First-principles data

r²SCAN ΔSCF on r²SCAN+rVV10 geometries run on α-cristobalite SiO2(101) slab with single (Q3) silanols at a coverage of 4.9 nm⁻², Mn atom (in C3MnO3; bonded to 3 C, and to 2 O of the surface) of the adsorbed product of the step O-H* + Mn(MeCp)(CO)3 → O-Mn(CO)3* + MeCpH, areal coverage of 0.61 per square nanometer (remark: its lab check passed, but had no case like this; its calibration, in a metal, may not carry over; the product may have lower forms; less sure for a transition metal in a compound) finished: Mn 2p3/2 binding energy (referenced to the vacuum level of the adsorbate-free surface, calibrated to one measured line) = 646.81 eV